1. Ru(acac)2(CO)2(ads) → Ru(CH3C(O)CHC(CH2)O)(acac)(CO)2(ads) + H(ads) on B-precovered Ru(10-15) (10.6 B/nm²), 1.69 nm² cell, acac: acetylacetonate: harmonic transition-state theory on RPBE//rev-vdW-DF2 (remark: the search may have missed a lower arrangement of the layer; may be too fast, as any rise to the separated fragments isn't counted) log10 of the reactive sticking coefficient at 300 °C -13.2